a-InGaZnO4 at a low density of 5.24 g/cm³, Ga atom (bonded to 5 O at 1.84 to 2.21 Å), melt-quench model no. 1, without defects
functional: r²SCAN with semicore states
remark: such values missed their lab check; a learned potential made the glass
⁷¹Ga quadrupole coupling C_Q (eQV_zz/h): -18.9 MHz